First-principles data

Compound & Symmetry & Method & Bulk modulus [GPa] & experimental value \\
\hline
cubic MgNbCo$_2$ & Fm$\bar{3}$m & GGA-PBEsol & 172 & - \\
hexagonal Y$_3$Au$_5$ & P$\bar{6}$2m & GGA-PBEsol & 105 & - \\
In4Al2P3Sb2As & R3 & PET-OMAD-S (machine-learned potential) & 56 & - \\
rhombohedral ScBi$_2$InO$_6$ & R3 & MACE-MPA-0+D3(BJ) (machine-learned potential) & 107 & - \\
monoclinic K$_4$LiCuAsSb & Cm & PET-OMat-S (machine-learned potential) & 17 & - \\
orthorhombic RbKPtTe$_2$ & Imm2 & r²SCAN & 25 & - \\
cubic Co$_{11}$Pb$_5$ & Pm$\bar{3}$m & DFT-LDA & 149 & - \\
rhombohedral Sr$_2$Ca$_2$Pt$_2$Pd & R3m & GGA-PBEsol & 51 & - \\
MnFe4Ni5 & P4/m & MACE-MPA-0 (machine-learned potential) & 170 & - \\
cubic Rh$_4$InSe$_8$ & F$\bar{4}$3m & PET-OMAD-S (machine-learned potential) & 60 & - \\
tetragonal PdAu$_4$Ag$_3$ & I4/mmm & GGA-PBEsol & 157 & - \\
spinel Sn$_3$N$_4$ & - & r²SCAN & 187 & bulk modulus 149 GPa (γ, spinel, equation of state) \\
Ti2Ru4PtAl3 & R3m & PET-OMat-S (machine-learned potential) & 204 & - \\
Zr2CoRh2Ni3 & F222 & PET-OMat-S (machine-learned potential) & 178 & - \\
TaNbP2 & Pc & MACE-MPA-0 (machine-learned potential) & 214 & - \\
rhombohedral LaY$_3$Zn$_3$Ga & R3m & r²SCAN & 61 & - \\